{"compound": "gas-phase ligand-exchange reaction SiH(CH₃)₃ + SiCl(CH₃)₃ → SiHCl(CH₃)₂ + Si(CH₃)₄", "method": "transition-state theory with Eckart tunneling on PBE0-D3(BJ)//ωB97X-D3(BJ)", "remark": "not checked against measurements", "log10 of the bimolecular rate constant in cm³/(molecule·s) at 100 °C (high-pressure limit)": -45.6, "log10 of the bimolecular rate constant in cm³/(molecule·s) at 200 °C (high-pressure limit)": -39.2, "log10 of the bimolecular rate constant in cm³/(molecule·s) at 300 °C (high-pressure limit)": -35.0, "log10 of the bimolecular rate constant in cm³/(molecule·s) at 400 °C (high-pressure limit)": -32.0}
{"compound": "gas-phase protonolysis CpIr(cod) + CH₃OH → Ir(CH₃O)(cod) + CpH", "system": "cod: 1,5-cyclooctadiene", "method": "transition-state theory with Eckart tunneling on ωB97M-V//ωB97X-D3(BJ)", "remark": "this method missed its lab check on rates", "log10 of the bimolecular rate constant in cm³/(molecule·s) at 100 °C (high-pressure limit)": -35.5, "log10 of the bimolecular rate constant in cm³/(molecule·s) at 200 °C (high-pressure limit)": -29.8, "log10 of the bimolecular rate constant in cm³/(molecule·s) at 300 °C (high-pressure limit)": -26.3, "log10 of the bimolecular rate constant in cm³/(molecule·s) at 400 °C (high-pressure limit)": -24.4}